Simulation summary

Q: What does SevenNet-l3i5 (machine-learned potential) give for monoclinic In3Al2Ga2SbAs6 [Cm, No. 8]?
A: The average volume per atom is 27.0 Å3/atom.

Q: What does PBEsol+U give for anti-ReO3 tricopper nitride (+2.25% equibiaxial strain in (001), other strain components zero)?
A: The energy difference ΔE with respect to the unstrained lattice is 12.17 meV/atom and the mean in-plane stress σ_∥ (positive = tensile) is 6.311 GPa.

Task: estimate the MACE-MPA-0 (machine-learned potential) result for monoclinic Sr4TiSnO8 (strontium titanium tin oxide) [C2/m, No. 12].
Answer: compression modulus 116 GPa

Task: estimate the r2SCAN meta-GGA result for Ba2MgCd3Ge4 [C222].
Answer: average volume per atom 24.9 Å3/atom